With DFT (r2SCAN), we obtain for CoSc3Sb2 (No. 62) a magnetization M of 0.0 μ_B/atom. With r2SCAN+rVV10, we obtain for NaRuCl6 (R-3m) an enthalpy of formation of -1.0 eV atom⁻¹. With r2SCAN shifted to the HSE06 gap, we obtain for Cr3Sr8N8 (No. 12) a long-wavelength index of refraction of 3.55, an ε_inf of 12.6, a n(589 nm) of 2.58, a double refraction at long wavelengths of 0.880, an optical birefringence at 589 nm of 0.511 and an E_onset (direct absorption, α = 1/μm) of 0.55 eV. Calculations on URb3O4 (No. 65) with r2SCAN+U yield a mean atomic volume of 20 Å³ per atom. With DFT (r2SCAN), we obtain for GaNi4Y4 (No. 12) a width of the hyperbolic region of 0.00 eV and a mean interband ε″ (800–2500 nm) of 41. Calculations on GdDyH2Br4 (P-6m2) with r2SCAN+rVV10 yield an ab-plane hole mass of 1.7 m_e and a hole mass parallel to the c-axis of 1.1 m_e. With DFT (r2SCAN), we obtain for NdB4 (No. 127) an elastic constant C11 of 435 GPa, an elastic constant C12 of 65.6 GPa, an elastic constant C13 of 46.4 GPa, an elastic constant C33 of 435 GPa, an elastic constant C44 of 139 GPa and an elastic constant C66 of 151 GPa. Calculations on ZrSc3 (No. 187) with DFT (r2SCAN) yield a μ_0M_s of 0.20 T and a spin polarization of the density of states at the Fermi level of -7 %.